formula & symmetry & system & functional & remark & ionization energy [eV] \\
\hline
strontium chloride (SrCl$_{4}$) & #2 & (100) surface plane, 10.2 Å thin film & PBEsol+D3(BJ) & - & 7.29 \\
Ge$_{2}$O$_{3}$ & - & point defect $\mathrm{S_{O}}$ in a sheet, 1 out of 18 & r2SCAN & doubtful & 6.17 \\
Ga$_{2}$In$_{2}$PSb$_{3}$ & #156 & (11$\bar{2}$0) surface plane, 8.7 Å thin film & PBEsol & - & 4.86 \\
dehydroxylated pyrophyllite (Al$_{2}$O$_{11}$Si$_{4}$) & - & ultrathin sheet, number of layers: 1 & vdW-DF-C09 & - & 6.91 \\